Simulation summary

Q: What does r²SCAN give for a free-standing 0.59 nm thick (001) film of TaAs (space group I41md) (4 atomic layers, unlike faces with the top one Ta-terminated, with 8.4 F atoms/nm² adsorbed in an ordered layer on the top face) (remark: not checked against measurements; for the clean film: magnetic here, unlike the bulk, perhaps spuriously)?
A: The surface binding energy per adsorbed F atom with respect to ½ F2 (negative if favourable, not ZPE-corrected) is -5.16 eV.